DFT results

r2SCAN predicts that diffusion of interstitial F in titanium silicide (TiSi2) (space group Fddd) (axes labelled so that c > b > a) (remark: not checked against measurements; by separate channels that join only at a higher energy) has a classical (010) in-plane migration barrier (no ZPE) of 0.33 eV and a zero-point-corrected activation energy for migration in the (010) plane of 0.33 eV.